| compound | method | remark | result |
|---|---|---|---|
| film of SiO2 (110) [I-42d] on tetragonal CuInS2 (101) | r²SCAN+rVV10 with HSE06 band edges | - | valence band offset (SiO2 relative to CuInS2) -3.72 eV; conduction band offset (SiO2 relative to CuInS2) 2.91 eV |
| P-31m SrSb2O6(11-20) on C2/c ZnSiO3(100) | r²SCAN+rVV10 with HSE06 band edges | - | valence band offset (SrSb2O6 relative to ZnSiO3) -0.878 eV; conduction band offset (SrSb2O6 relative to ZnSiO3) -1.57 eV |
| Fm-3m BaO(100) on I4/mmm Na2HgO2(001) | r²SCAN+rVV10 with HSE06 band edges | - | valence band offset (BaO relative to Na2HgO2) 1.20 eV; conduction band offset (BaO relative to Na2HgO2) 1.64 eV |
| F-43m GaP(110) on P2/c GdTaO4(001) | r²SCAN+rVV10 with HSE06 band edges | 4f levels left out | valence band offset (GaP relative to GdTaO4) 3.46 eV; conduction band offset (GaP relative to GdTaO4) 0.0723 eV |
| film of cubic KI (110) on rhombohedral IrF3 (10-14), coincidence cell 2 | r²SCAN+rVV10 with HSE06 band edges | - | valence band offset (KI relative to IrF3) -0.523 eV; conduction band offset (KI relative to IrF3) 0.958 eV |
| film of rhombohedral NaYS2 (0001) on rhombohedral NaHoS2 (0001), coincidence cell 3 | r²SCAN+rVV10 with HSE06 band edges | 4f levels left out | valence band offset (NaYS2 relative to NaHoS2) -0.0737 eV; conduction band offset (NaYS2 relative to NaHoS2) -0.00247 eV |
| film of cubic SrCl2 (111) on cubic PbS (100), coincidence cell 2 | r²SCAN+rVV10 with HSE06 band edges | - | valence band offset (SrCl2 relative to PbS) -3.62 eV; conduction band offset (SrCl2 relative to PbS) 2.59 eV |
| film of orthorhombic RuSb2 (110) on cubic SrTiO3 (110) | r²SCAN+rVV10 with HSE06 band edges | - | valence band offset (RuSb2 relative to SrTiO3) 2.61 eV; conduction band offset (RuSb2 relative to SrTiO3) -0.200 eV |